First-principles data

NaNbS3 (R3c)
functional: PBEsol
remark: doubtful: the cell is unstable against strain in DFT
elastic tensor component C11: 44.19 GPa
elastic tensor component C12: 102.4 GPa
elastic tensor component C13: 41.08 GPa
elastic tensor component C33: 62.59 GPa
elastic tensor component C44: -318.2 GPa

ordered NiGe0.25Si0.75 (Pm, No. 6), [100] axis strained uniaxially by +1.5%
functional: LDA
V/N: 11.8 A^3/atom

wurtzite InAs (P63mc, No. 186)
functional: PBE
remark: doubtful
G_H: 23.11 GPa
E_VRH: 59.80 GPa
elastic tensor component C11: 80.79 GPa
elastic tensor component C12: 37.97 GPa
elastic tensor component C13: 24.90 GPa
elastic tensor component C33: 97.64 GPa
measured: InAs (F-43m): Young's modulus = 74 GPa; InAs (zincblende, F-43m): shear modulus = 31.4 GPa (isotropic polycrystal average)

CrBr2 (C2/m), at 3 GPa
functional: rVV10
remark: not the ground state
maximum local spin moment: 3.462 μB

Ag2InSn (Cmmm, No. 65), -2% isotropic strain within the (010) plane
functional: r2SCAN
V/N: 20.7 A^3/atom

CdI2, sheet, -2% biaxial strain in its plane
functional: PBE
CBM effective mass: 0.48 m0

HgZnS2 (P63mc), +2.25% uniaxial strain along [1-100]
functional: PBE
CBM effective mass: 0.06 m0

Zr4N4SO (Cm, No. 8)
functional: HSE06
computed lowest direct band-gap energy E_dir: 3.101 eV

Cs2TlNiF6 (Fm-3m, No. 225)
functional: RPBE
magnetic moment: 0.10 Bohr magnetons per atom

Pb2Si2Se3Te3 (Cm)
functional: rVV10
density of states within about 0.2 eV of the Fermi energy: 0.296 states/eV per atom

InGa3Te4 (P3m1)
functional: PET-MAD-S 1.6+D3(BJ) (machine-learned potential)
V/N: 31.5 A^3/atom

Pb2CoHgO4 (P4/mmm, No. 123)
functional: PBE
remark: doubtful: it includes the strain energy of another functional's geometry
ΔE_f: -0.76 eV/atom